Simulation summary

Within PET-OMat-S (machine-learned potential), Cd3HgS3Se [Amm2] is found to have a lowest q = 0 optical phonon frequency ν_opt (minus sign if imaginary) of 27.43 cm⁻¹.
YCo2Mg3 [P6/mmm] was studied in MACE-MPA-0 (machine-learned potential), where its lowest q = 0 optical phonon frequency ν_opt (minus sign if imaginary) equals 35.23 cm⁻¹.
Within DFT (PBEsol), SrAg4Ge3 [P4/mmm] is found to have a lowest q = 0 optical phonon frequency ν_opt (minus sign if imaginary) of 46.63 cm⁻¹.
TaW6 [C2/m] was studied in GFN1-xTB (tight binding), where its lowest q = 0 optical phonon frequency ν_opt (minus sign if imaginary) equals 89.82 cm⁻¹.
C12H12S4 [P21/c] (at 2 GPa) was studied in MACE-MPA-0+D3(BJ) (machine-learned potential), where its lowest q = 0 optical phonon frequency ν_opt (minus sign if imaginary) equals 28.90 cm⁻¹.
YCuS2 [P3m1] was studied in SevenNet-l3i5 (machine-learned potential), where its lowest q = 0 optical phonon frequency ν_opt (minus sign if imaginary) equals 81.77 cm⁻¹.
CaOsF6 [R-3m] was studied in SevenNet-0 (machine-learned potential), where its lowest q = 0 optical phonon frequency ν_opt (minus sign if imaginary) equals -64.96 cm⁻¹.
CaGeSe2 [Fd-3m] was studied in PET-OMat-S (machine-learned potential), where its lowest q = 0 optical phonon frequency ν_opt (minus sign if imaginary) equals 38.95 cm⁻¹.
Within DFT (PBEsol), BaSBr [C2/m] is found to have a lowest q = 0 optical phonon frequency ν_opt (minus sign if imaginary) of 20.13 cm⁻¹, a ⟨ε∞⟩ of 4.249 and a mean long-wavelength refractive index of 2.061.
PdAuAg2Ga6 [P2] was studied in MACE-MPA-0 (machine-learned potential), where its lowest q = 0 optical phonon frequency ν_opt (minus sign if imaginary) equals 32.63 cm⁻¹.
SrCaSn4 [P2/m] was studied in MACE-MPA-0 (machine-learned potential), where its lowest q = 0 optical phonon frequency ν_opt (minus sign if imaginary) equals 16.33 cm⁻¹.
Within DFT (PBEsol), InAlPBi [P3m1] is found to have a lowest q = 0 optical phonon frequency ν_opt (minus sign if imaginary) of 34.73 cm⁻¹.
MnRu5Ga4 [P4/mmm] was studied in r2SCAN meta-GGA, where its lowest q = 0 optical phonon frequency ν_opt (minus sign if imaginary) equals 74.28 cm⁻¹.
An isolated sheet of indium monosulfide was studied in r2SCAN meta-GGA, where its lowest q = 0 optical phonon frequency ν_opt (minus sign if imaginary) equals 45.52 cm⁻¹.
Within PET-OMat-S+D3(BJ) (machine-learned potential), Na3VSSe3 [R3m] is found to have a lowest q = 0 optical phonon frequency ν_opt (minus sign if imaginary) of 10.78 cm⁻¹.
Within DFT (PBEsol), LiGeP [R3m] is found to have a lowest q = 0 optical phonon frequency ν_opt (minus sign if imaginary) of 167.5 cm⁻¹.